r²SCAN predicts that wurtzite CdSe (+2% uniaxial strain along [1-100]) has a computed lowest direct bandgap of 1.036 eV. In experiments on unstrained CdSe (hexagonal, P63mc), the band gap is 1.75 eV.
OFR2 gives TaRh$_{2}$In (space group Fm$\bar{3}$m) a formation energy from the elements of -0.41 eV/atom.
r²SCAN+D3(BJ)-ATM predicts that CdBe$_{7}$S$_{5}$Se$_{3}$ (space group P3m1) (remark: doubtful: it includes the strain energy of another functional's geometry) has a formation energy from the elements of -1.03 eV/atom.
PBEsol+D3(BJ) gives CsLi$_{2}$P (space group R$\bar{3}$m) a bulk modulus B of 25 GPa.
MS-B86bl gives RbGeSbBr$_{6}$ (space group P312) (+1% uniaxial strain along [0001]) a strain energy per atom of 0.055 meV atom⁻¹ and a stress along the uniaxial loading direction (positive for tension) of 0.053 GPa.
PBEsol+D3(BJ) predicts that RbLiZnS2 (space group C2/c) (remark: doubtful: it includes the strain energy of another functional's geometry) has a formation energy from the elements of -1.22 eV/atom.
r²SCAN predicts that alpha-Sr2CrO4 (space group I4/mmm) has a magnetic moment of 0.29 Bohr magnetons per atom.
PBEsol+U predicts that CdSnSSe (space group P$\bar{6}$m2) has a bulk modulus B of 66 GPa.
DFT-LDA gives Ca$_{2}$ZrO$_{4}$ (space group Pbam) a conduction-band effective mass of 0.90 m0.
GGA-PBEsol gives cubic perovskite CsMgCl3 (space group Pm-3m) (remark: without LO-TO splitting) a top zone-centre optical mode of 250 cm-1.
AM05 gives ZnHfN2 (space group I-42d) (remark: doubtful: it includes the strain energy of another functional's geometry) a formation energy from the elements of -0.89 eV/atom.
r²SCANh gives AuCu$_{2}$PSe$_{4}$ (space group I$\bar{4}$2m) a computed lowest direct bandgap of 0.769 eV.
GGA-PBEsol gives KAlSbH (space group R3m) a formation energy from the elements of -0.33 eV/atom.
r²SCAN predicts that Ga$_{4}$CN$_{2}$O (space group I$\bar{4}$2m) (on the lattice of Al4CN2O) has an average nearest-neighbor distance of 1.898 angstrom and an average Ga-site bond length (4 nearest neighbors) of 1.913 angstrom.
GGA-PBEsol predicts that TiSi$_{4}$C$_{5}$ (space group Imm2) has a mean atomic volume of 10.8 Å^3/atom.
SCAN predicts that W2GeSi3 (space group P4/mmm) has a mean atomic volume of 13.7 Å^3/atom.